Simulation summary

ordered GeS<sub>0.5</sub>Te<sub>0.5</sub> [P2<sub>1</sub>/m, no. 11] by r²SCAN → theoretical band gap 0.58 eV
MoV [P4/nmm, no. 129] by MACE-MPA-0 (machine-learned potential) → C<sub>44</sub> 46.70 GPa, polycrystalline Poisson's ratio ν (Hill average) 0.375, polycrystalline longitudinal sound velocity 6.504 km/s, S-wave velocity of the polycrystalline material 2.910 km/s, Debye temperature from elastic wave velocities 399.1 K
RhTiAs [P-62m, no. 189] by r²SCAN → length of lattice vector a 6.467 Å, c 3.730 Å, mass per unit volume 8.322 g/cc, mean nearest-neighbour distance 2.513 Å, shortest interatomic distance d<sub>min</sub> 2.429 Å
VWNb<sub>2</sub>S<sub>8</sub> [Pmm2, no. 25], neutral niobium vacancy (Vac<sub>Nb</sub>) (site 2 of 2), 24-atom host supercell by HSE06+D3(BJ) (remark: doubtful: the cells may be in different spin or electronic states, so their differences needn't come from the stated change) → D(E) averaged from about 0.4 eV below to about 0.4 eV above E<sub>F</sub> 0.159 states/eV per atom, total spin magnetic moment of the cell 2.709 μB
TiMo2NbC4 [C2/m] by GGA-PBEsol → bulk modulus B<sub>0</sub> 326 GPa
half-Heusler NbIrGe [F-43m] by GGA-PBEsol → theoretical width of the largest electronic gap close to E<sub>F</sub> 0.585 eV, theoretical occupied-unoccupied gap 0.585 eV
HfNi4Al3 [R-3m] by HSE → D(E) averaged from about 0.4 eV below to about 0.4 eV above E<sub>F</sub> 0.377 states/eV per atom
Al<sub>4</sub>La<sub>3</sub>Si<sub>6</sub> [P-3m1, no. 164], neutral aluminum vacancy (VAl) (site 1 of 2), 52 atoms per supercell, pure elements as reference by r²SCAN+SOC (remark: doubtful: it includes the strain energy of another functional's geometry) → formation enthalpy 1.25 eV
CuScSrTe<sub>3</sub> (110) surface [Cmcm, no. 63], 12.1 Å thick film by WC → theoretical direct band gap 0.862 eV
Al<sub>2</sub>BP<sub>3</sub> (100) surface [Imm2, no. 44], 3.6 Å thick film by HSE12s → EA 3.68 eV
NaAl11N12 [R3], far pair by r²SCAN+rVV10 → maximum local spin moment 0.582 μB
InGa3Se4, Al substituting for Ga (site 3 of 3) in a sheet, 1 in 12 by HSE (remark: doubtful) → ionization energy 6.38 eV
Ga<sub>2</sub>Zn<sub>2</sub>YSr [P-3m1, no. 164] by r²SCAN+SOC → D(E) averaged from about 0.4 eV below to about 0.4 eV above E<sub>F</sub> 0.344 states/eV per atom
CoCuInBi [Pmc21], (010) surface, 5.5 Å film by BEEF-vdW → magnetization M 0.17 Bohr magnetons per atom
Fe5Ir4 [I4/mmm], (100) surface, 7.8 Å film by r²SCAN → mean nearest-neighbour distance 2.583 Å, slab thickness between the outermost nuclei 6.516 Å, shortest interatomic distance d<sub>min</sub> 2.577 Å
Nb<sub>2</sub>AlYO<sub>8</sub> [C2, no. 5] by SevenNet-0 (machine-learned potential) → E<sub>f</sub> -2.84 eV/atom
ordered Cd<sub>0.2</sub>Zn<sub>0.8</sub>Te (100) surface [I-4, no. 82], 14.6 Å thick film by WC (remark: doubtful: it includes the strain energy of another functional's geometry) → E<sub>surf</sub> 0.66 J m-2
LaPt4Al3 [R-3m], Sn substituting for Al (8-fold site), 1 in 21 by PET-OMat-S (machine-learned potential) → substitution energy 2.32 eV
Cu<sub>2</sub>SrO<sub>3</sub> [Cmmm, no. 65], carbon replacing oxygen (CO) (6-fold site), with 8.33% carbon by OFR2 → D(E) averaged from about 0.4 eV below to about 0.4 eV above E<sub>F</sub> 0.424 states/eV per atom
SnPdF<sub>6</sub> [P-31c, no. 163] by r²SCAN → length of lattice vector a 5.094 Å, c 9.901 Å
Ni5Al2Ge [C2/m] by HLE17 → D(E) averaged from about 0.4 eV below to about 0.4 eV above E<sub>F</sub> 0.498 states/eV per atom
In<sub>2</sub>ZnPd<sub>3</sub> (101) surface [P4/mmm, no. 123], 12.0 Å thick film by SevenNet-l3i5 (machine-learned potential) → E<sub>surf</sub> 1.07 J m-2
Ge2SnF8, sheet by HSE → EA 2.96 eV
Au<sub>6</sub>PdCo<sub>2</sub> [C2/m, no. 12] by GGA-PBEsol → magnetization M 0.43 Bohr magnetons per atom